Simulation summary

When carbon ditelluride (CTe2) (space group P4_2/mnm) (external pressure of 0.5 GPa) is calculated with r²SCAN (remark: doubtful), the mh* (harmonic average over directions) is 0.540 mₑ.
We ran r²SCAN+D3(BJ) on germanium phosphide (GeP) (space group Cmc2_1) and found that its mh* (harmonic average over directions) is 0.504 mₑ.
When Cs2Na2HfSe4 (space group C222) (on the lattice of Cs2Ag2HfSe4) is calculated with r²SCAN, the mh* (harmonic average over directions) is 1.286 mₑ.
When HgZn5S6 (space group P1) is calculated with GLLB-SC, the mh* (harmonic average over directions) is 0.528 mₑ.
We ran AM05 on Ba3ZnSe4 (space group R-3c) and found that its mh* (harmonic average over directions) is 0.520 mₑ.
We ran vdW-DF-cx on SbIn3S6 (space group P21/m) and found that its mh* (harmonic average over directions) is 2.858 mₑ.
When C3H9ISn (space group P2_1/m) is calculated with HLE17 (remark: doubtful), the mh* (harmonic average over directions) is 4.928 mₑ.
We ran OFR2 on Pt4Ti2HfSb4 (space group Ama2) (remark: doubtful) and found that its mh* (harmonic average over directions) is 0.505 mₑ.
We ran r²SCAN on Mo4MgCa3O16 (space group C2) (applied [001]–[010] shear of +1.5%) (remark: doubtful) and found that its mh* (harmonic average over directions) is 4.283 mₑ.
We ran LDA on Sc3YGaN5 (space group Imm2) and found that its mh* (harmonic average over directions) is 0.402 mₑ.
We ran r²SCAN on GaIn2N3 (space group P3m1) (keeping the In2AlN3 lattice) and found that its mh* (harmonic average over directions) is 0.205 mₑ.
When SrAuAgO2 (space group C2/c) is calculated with LAK, the mh* (harmonic average over directions) is 0.600 mₑ.
When MnGe4S5 (space group I4) is calculated with PBEsol+U+SOC (remark: not the ground state; doubtful: the gap is so narrow that the bands may be inverted), the mh* (harmonic average over directions) is 0.227 mₑ.
When HgMgSeTe (space group Pmm2) (keeping the CdHgSeTe lattice) is calculated with GGA-PBEsol, the mh* (harmonic average over directions) is 0.122 mₑ.
When GaAlIn3P2As3 (space group Pm) (uniaxial strain ∥ [001]: -1.6%) is calculated with GGA-PBEsol, the mh* (harmonic average over directions) is 0.095 mₑ, the strain energy per atom is 2.169 meV per atom and the tension-positive uniaxial stress is -1.708 GPa.
When chalcopyrite cadmium silicon phosphide (uniaxially strained by -2.4% along [110], zero transverse strain) is calculated with r²SCAN, the mh* (harmonic average over directions) is 0.303 mₑ, the strain energy per atom is 5.800 meV per atom and the tension-positive uniaxial stress is -3.720 GPa. In the lab, unstrained CdSiP2 (chalcopyrite, I-42d) shows a hole mass of 0.7 m_e.